Computed values

## SnSi₁₁ (#115), biaxially strained by +3% in the (001) plane, cell otherwise fixed
GGA-PBEsol results
remark: without LO-TO splitting
top zone-centre optical mode: 464 cm-1

## zinc blende gallium antimonide, (110)-plane biaxial strain: -0.75%
GGA-PBE results
theoretical density: 5.357 g cm⁻³
mean nearest-neighbor separation: 2.677 Å
shortest bond length from Ga to its first coordination sphere: 2.677 Å
maximum distance from Ga to its first-shell neighbors: 2.686 Å
lattice strain Δd/d0 of the (110) planes: 0.424 %
lab value: unstrained GaSb (cubic, F-43m): density 5.61 g/cm³

## bixbyite In2O3 (Ia-3)
r²SCAN results
remark: doubtful: two programs disagree under PBEsol
directional harmonic mean hole mass ⟨1/mh*⟩⁻¹: 7.218 m₀

## YNi2Si2 (I4/mmm), at 8 GPa
GGA-PBEsol results
calculated energy gap: 0.00 eV

## InAuS3 (Cc), +0.75% biaxial strain in the (001) plane
HSE06@PBE results
calculated min. direct gap: 2.427 eV

## bismuth oxyselenide (#139)
PBE+D3(BJ) results
calculated energy gap: 0.45 eV

## MgSnPbBr₆ (#149)
LDA results
V/N: 30.3 Å3/atom

## Zn₂Sb (#129)
GGA-PBE results
calculated energy gap: 0.00 eV